Calculated properties

diamond cubic Si (space group Fd-3m), (111) surface, 15.8 Å film, hydrogen-capped / AM05 / electron affinity 3.79 eV
ordered GaSe₀.₅S₀.₅, two-dimensional crystal / DFT (PBEsol) (remark: doubtful) / electron affinity 3.99 eV
ordered Cd₀.₅Zn₀.₅Te, slab cut parallel to the (110) plane, thickness ≈ 9 Å / HSE06@PBE / electron affinity 3.30 eV
Sb2Se3 (space group Pnma), sheet, 2 layers / PBE+D3 / electron affinity 4.31 eV [measured: Sb2Se3 (Pnma): electron affinity = 4.15 eV]
SiGe (space group Imm2), (010) surface, 17.8 Å film, hydrogen-capped / DFT (PBEsol) / electron affinity 3.66 eV
BiSbSe₃ (space group R3m), two-dimensional crystal, 2 ML / revPBE+D3(BJ) (remark: doubtful) / electron affinity 4.83 eV
Zn2SSe (space group P3m1), (11-20) surface, 3.9 Å film / RPBE / electron affinity 3.12 eV
(110)-oriented ZrPtGe surface (space group F-43m), 8.7-Å-thick slab / DFT (PBEsol) / electron affinity 3.95 eV
(110)-oriented Ge₂N₂O surface (space group Imm2), 11.8-Å-thick slab / HSE06@PBE / electron affinity 4.81 eV
ordered WSe₀.₂₅S₁.₇₅ (space group R3m), two-dimensional crystal, 2 ML / PBE+D3(BJ) (remark: doubtful) / electron affinity 4.02 eV
CdBe4S3Se2 (space group R3m), (11-20) surface, 5.4 Å film / r2SCAN meta-GGA / electron affinity 3.53 eV
(010)-oriented ordered Mg₀.₂₅Zn₀.₇₅O surface (space group Amm2), 11.9-Å-thick slab / HSE06@PBE / electron affinity 6.11 eV
(100)-oriented ordered In₀.₂Al₀.₈P₀.₆As₀.₄ surface (space group Imm2), 8.0-Å-thick slab / DFT (PBEsol) / electron affinity 4.32 eV
(100)-oriented ordered ZnS₀.₄Se₀.₄Te₀.₂ surface (space group I-4m2), 4.0-Å-thick slab / DFT (PBE) / electron affinity 3.41 eV
Ga5P2As3 (space group R3m), (11-20) surface, 4.0 Å film / PBE+D3 / electron affinity 3.46 eV
W2MoS3Se3, sheet / r2SCAN meta-GGA (remark: doubtful) / electron affinity 3.83 eV